Calculated properties

formula & system & method & remark & result \\
\hline
gas-phase reaction As(NHtBu)3 → As(NHtBu)2 + NHtBu & - & ωB97M(2)//PBE0-D3(BJ) & not checked against measurements & bond dissociation enthalpy at 298 K 279.2 kJ/mol \\
the aqueous equilibrium [MoO3(OH)]⁻ + C6H5NO2 ⇌ [MoO3(C6H4NO2)(H2O)]⁻ & ligand, in any protonation state: picolinate & ωB97M-V/SMD//B3LYP-D4 with no outer waters & not checked against measurements, and ωB97M-V/SMD's mean absolute error on binding constants is 8.1 log units & log10 of the equilibrium constant at 25 °C 1.2; standard Gibbs energy of reaction at 25 °C -7.0 kJ/mol \\
cyclo[C(O)CH2CHCHCHCHCHCH] adsorbed on Cu(111) & - & detailed balance with unit sticking on optB88-vdW//rev-vdW-DF2 & the same calculation in rev-vdW-DF2 missed its lab check on binding energies & log10 of the desorption rate constant in s⁻¹ (200 °C) 6.7; log10 of the desorption rate constant in s⁻¹ (300 °C) 8.7; log10 of the desorption rate constant in s⁻¹ (400 °C) 10.1 \\
a free-standing (011) film of 8 cation layers cut from polar orthorhombic (Pca21) HfO2 & polar axis c, with 3 NH3 taken up on each face per 37 Å² cell & LDA on r2SCAN+rVV10 geometries & not checked against measurements & energy of the crystal that it was cut from relative to the bulk monoclinic (P21/c) phase 48.6 meV per cation \\
amorphous Ga-Zn mixed oxide with a molar Ga-to-Zn ratio of 1:1 & Ga atom (neighbours O at 1.86, 1.88 and 1.94 Å; nearest metal Zn at 2.77 Å; 3.88 Å from the defect) with the most spin in its sphere at an O vacancy holding one H (charge 0; as H on metal; the missing O was bonded to 1 Ga and 3 Zn; nearest metals Zn at 2.0 Å, Zn at 2.0 Å, Ga at 2.0 Å, Zn at 2.1 Å and Zn at 3.6 Å) & LAK on r2SCAN geometries & not checked against measurements; a learned potential made the glass; the isotropic part lacks core polarization; this form is never the stable one in HSE06 & isotropic ⁶⁹Ga hyperfine coupling 2000 MHz; principal ⁶⁹Ga hyperfine value (smallest in size) 1931 MHz; principal ⁶⁹Ga hyperfine value (middle in size) 1935 MHz; principal ⁶⁹Ga hyperfine value (largest in size) 2133 MHz \\
Mo(CH3C(CH2)(CH3)N)((CH3)3CN) adsorbed on Mo(321) & - & rev-vdW-DF2 & this method missed its lab check & formation energy (against Mo(s), CH4(g), NH3(g) and H2(g)) 1.85 eV \\
amorphous SiO$_2$ (4.1 OH/nm²) & etch step (*O)3Si(OH) + HF(g) + HF(g) → (*O)2SiF(OH) + *OH + HF(g) (HF breaking the Si-O back bond, with a second HF as the proton's relay), Si site with initial Si–O bond lengths of 1.59, 1.61, 1.64 and 1.65 Å, cell area 1.45 nm² & rev-vdW-DF2//r2SCAN+rVV10 & not checked against measurements; a better way to the gas may need less; one patch of a glass that a learned potential made; one site of one small amorphous model; the surface is metastable, as it has a lower form & desorption energy of the gaseous product 0.30 eV \\
the gas-phase reaction GaCl2(NMe2) → GaHCl2 + MeN=CH2 & - & PBE0-D3(BJ) & - & magnitude of the transition state's imaginary frequency 750 cm-1; C-H distance in the transition state (breaking bond) 1.660 Å; Ga-N distance in the transition state (breaking bond) 1.988 Å; Ga-H distance in the transition state (forming bond) 1.710 Å \\